Computed values

crystal  symmetry  system  theory  remark  result
(101) Ba3Mg2 surface  P4/mmm  16.8-Å-thick slab  r2SCAN+rVV10  -  workfunction 2.74 eV
1T-PtSe2  P-3m1  -  optPBE-vdW  -  near-Fermi-level density of states (DOS, window half-width ≈ 0.4 eV) 0.249 states/eV per atom
(100) Zr2Rh2In surface  P4/mbm  7.5-Å-thick slab  DFT-PBEsol  -  γ_surf 1.92 J m⁻²
(110) KO surface  Cmce  9.6-Å-thick slab  hybrid DFT (HSE06)  -  computed lowest direct bandgap 2.426 eV
Sc2Ga2Al  P4/mbm  neutral Al-on-Sc antisite, 30-atom cell  hybrid DFT (HSE06)  -  near-Fermi-level density of states (DOS, window half-width ≈ 0.4 eV) 0.370 states/eV per atom
In3Ag5  Amm2  -  vdW-DF2  doubtful: it includes the strain energy of another functional's geometry  formation enthalpy 0.17 eV atom⁻¹
TaNb3Mo  P-1  substitutional bismuth on the tantalum site, on 1 of 6 sublattice sites  DFT-PBEsol  -  substitution energy 0.78 eV
ZrNb2N3  R32  -  DFT (r2SCAN)  -  near-Fermi-level density of states (DOS, window half-width ≈ 0.4 eV) 0.331 states/eV per atom
YPd6Sb4  P-6m2  substitutional phosphorus on the antimony site (6-fold site), on 1 of 12 sublattice sites  DFT (LDA)  -  near-Fermi-level density of states (DOS, window half-width ≈ 0.4 eV) 0.460 states/eV per atom
(010) InAlPSb surface  Cc  8.5-Å-thick slab  hybrid DFT (HSE06)  -  computed lowest direct bandgap 1.967 eV
(100) FePd3Cu surface  Cmcm  7.8-Å-thick slab  EAM (force field)  -  γ_surf 1.66 J m⁻²
anti-ThCr2Si2-type La2BiO2  -  substitutional fluorine on the oxygen site, on 1 of 10 sublattice sites  optPBE-vdW  -  substitution energy -0.29 eV
Cr23C6-type Fe23B6  -  substitutional oxygen on the boron site, on 1 of 6 sublattice sites  DFT (LDA)  -  near-Fermi-level density of states (DOS, window half-width ≈ 0.4 eV) 1.236 states/eV per atom; degree of spin polarisation around EF 9.90 %; net spin magnetisation per cell 43.41 Bohr magnetons; highest spin moment of any atom 2.459 Bohr magnetons
(11-20) Cs2Rb2HgBi2 surface  R-3m  15.9-Å-thick slab  DFT (LDA)  doubtful: it includes the strain energy of another functional's geometry  γ_surf 0.24 J m⁻²
La3BiS2  P-3m1  -  PET-OMAD-S (machine-learned potential)  -  wavenumber of the lowest-lying optical phonon at the Brillouin zone centre (negative if imaginary) 68.14 1/cm
LiMn3S4F2  P-3m1  substitutional selenium on the sulfur site (3-fold site), on 1 of 12 sublattice sites  rVV10  -  substitution energy 0.38 eV